Within r²SCAN shifted to the HSE06 gap, K2ZnO2 (space group Ibam) is found to have a refractive index for 589 nm light polarised parallel to the a-axis of 1.76, a refractive index for 589 nm light polarised parallel to the b-axis of 1.73 and a RI at 589 nm (along c) of 1.80.

K2InVBr6 (space group No. 2) was studied in r²SCAN+U+rVV10 shifted to the HSE06 gap, where its refractive index at 589 nm for light polarized at 46° to b equals 1.18, its refractive index at 589 nm nearly normal to the bc plane equals 1.94 and its index of refraction at 589 nm for light polarized 42° from the c-axis equals 2.11.

CuZnF5 (space group No. 14) was studied in r²SCAN shifted to the HSE06 gap, where its n(589 nm) at 22° from the a axis equals 1.86, its index of refraction at 589 nm for light polarized 42° from the c-axis equals 1.91 and its refractive index for 589 nm light polarised parallel to the b-axis equals 1.92.

barium hexagallate (BaGa12O19) (space group No. 186) was studied in r²SCAN shifted to the HSE06 gap, where its index of refraction at 589 nm for light polarized perpendicular to the c-axis equals 1.94 and its RI at 589 nm (along c) equals 1.92.

Within r²SCAN+rVV10 shifted to the HSE06 gap, C2H12BI3N2 (space group No. 11) is found to have a RI at 589 nm (along c) of 3.22, a n(589 nm) for E ⊥ bc of 1.73 and a refractive index for 589 nm light polarised parallel to the b-axis of 1.77.

Within r²SCAN shifted to the HSE06 gap+SOC, PbInBr2Cl (space group Cmcm) is found to have a refractive index for 589 nm light polarised parallel to the a-axis of 2.67, a refractive index for 589 nm light polarised parallel to the b-axis of 2.53 and a RI at 589 nm (along c) of 2.42.

C5H9LuN2O8 (space group No. 20) was studied in r²SCAN+rVV10 shifted to the HSE06 gap, where its refractive index for 589 nm light polarised parallel to the a-axis equals 1.63, its refractive index for 589 nm light polarised parallel to the b-axis equals 1.65 and its RI at 589 nm (along c) equals 1.59.

SrGaO(BO3) (space group No. 56) was studied in r²SCAN shifted to the HSE06 gap, where its refractive index for 589 nm light polarised parallel to the a-axis equals 1.65, its refractive index for 589 nm light polarised parallel to the b-axis equals 1.62 and its RI at 589 nm (along c) equals 1.66.

Rb2LiNbS4 (space group No. 2) was studied in r²SCAN+rVV10 shifted to the HSE06 gap, where its n(589 nm) at 24° from the a axis equals 2.22, its refractive index approximately perpendicular to (001) at a wavelength of 589 nm equals 2.25 and its refractive index at 589 nm for light polarized at 16° to b equals 2.27.

Within r²SCAN+U shifted to the HSE06 gap, CsCeTa2O7 (space group No. 123) is found to have an index of refraction at 589 nm for light polarized perpendicular to the c-axis of 1.96 and a RI at 589 nm (along c) of 2.01.

Na2MgZrS4 (space group P2/m) was studied in r²SCAN shifted to the HSE06 gap, where its index of refraction at 589 nm for light polarized 33° from the c-axis equals 2.40, its n(589 nm) at 15° from the a axis equals 2.68 and its refractive index for 589 nm light polarised parallel to the b-axis equals 2.84.

Within r²SCAN shifted to the HSE06 gap, NdCuMgSe3 (space group No. 11) is found to have a n(589 nm) at 26° from the a axis of 2.88, a refractive index for 589 nm light polarised parallel to the b-axis of 3.04 and an index of refraction at 589 nm for light polarized 13° from the c-axis of 3.09.

Sc3AlO6 (space group No. 148) was studied in r²SCAN shifted to the HSE06 gap, where its index of refraction at 589 nm for light polarized perpendicular to the c-axis equals 1.96 and its RI at 589 nm (along c) equals 1.95.

K2Ni3S4 (space group No. 69) was studied in r²SCAN shifted to the HSE06 gap, where its refractive index for 589 nm light polarised parallel to the a-axis equals 2.72, its refractive index for 589 nm light polarised parallel to the b-axis equals 2.71 and its RI at 589 nm (along c) equals 2.62.

Within r²SCAN+rVV10 shifted to the HSE06 gap, K2Hg2Te2Se (space group C2/m) is found to have a refractive index for 589 nm light polarised parallel to the b-axis of 2.81, a n(589 nm) at 13° from the a axis of 3.03 and an index of refraction at 589 nm for light polarized 47° from the c-axis of 3.74.

Within r²SCAN shifted to the HSE06 gap, BiMgF5 (space group No. 14) is found to have an index of refraction at 589 nm for light polarized 38° from the c-axis of 1.60, a refractive index for 589 nm light polarised parallel to the b-axis of 1.60 and a n(589 nm) at 43° from the a axis of 1.63.

Within r²SCAN+rVV10 shifted to the HSE06 gap, Y2PbAt2 (space group No. 166) is found to have an index of refraction at 589 nm for light polarized perpendicular to the c-axis of 1.91 and a RI at 589 nm (along c) of 3.60.

GeSbSe (space group No. 52) was studied in r²SCAN+rVV10 shifted to the HSE06 gap, where its refractive index for 589 nm light polarised parallel to the a-axis equals 4.17, its refractive index for 589 nm light polarised parallel to the b-axis equals 4.05 and its RI at 589 nm (along c) equals 4.67.

Within r²SCAN+U+rVV10 shifted to the HSE06 gap, RbCuCrCl6 (space group C2) is found to have an index of refraction at 589 nm for light polarized 34° from the c-axis of 1.73, a n(589 nm) at 37° from the a axis of 1.83 and a refractive index for 589 nm light polarised parallel to the b-axis of 1.88.

La2Co2O7 (space group No. 82) was studied in r²SCAN+U shifted to the HSE06 gap, where its index of refraction at 589 nm for light polarized perpendicular to the c-axis equals 3.03 and its RI at 589 nm (along c) equals 3.27.

AgZnF5 (space group No. 2) was studied in r²SCAN shifted to the HSE06 gap, where its refractive index at 589 nm for light polarized at 51° to b equals 1.65, its index of refraction at 589 nm for light polarized 42° from the c-axis equals 2.37 and its n(589 nm) at 28° from the a axis equals 3.21.

ferrous fluoborate (Fe(BF4)2) (space group No. 12) was studied in r²SCAN+U+rVV10 shifted to the HSE06 gap, where its refractive index for 589 nm light polarised parallel to the b-axis equals 1.39, its index of refraction at 589 nm for light polarized 49° from the c-axis equals 1.41 and its n(589 nm) at 36° from the a axis equals 1.42.

Within r²SCAN shifted to the HSE06 gap, americium trichloride (AmCl3) (space group No. 176) is found to have an index of refraction at 589 nm for light polarized perpendicular to the c-axis of 1.99 and a RI at 589 nm (along c) of 2.19.

CsPbPdF6 (space group No. 74) was studied in r²SCAN shifted to the HSE06 gap, where its refractive index for 589 nm light polarised parallel to the a-axis equals 1.72, its refractive index for 589 nm light polarised parallel to the b-axis equals 2.03 and its RI at 589 nm (along c) equals 1.73.